DFT results

| compound | symmetry | system | method | remark | result |
|---|---|---|---|---|---|
| BaZrSb2O8 | P-3m1 | - | r2SCAN | without LO-TO splitting | ω_max(Γ) 924 cm^-1 |
| AlBNP | P3m1 | (0001) plane strained biaxially by +1.5% | vdW-DF3-opt2 | - | energy difference ΔE with respect to the unstrained lattice 6.689 meV per atom; mean biaxial stress (tension positive) 6.074 GPa |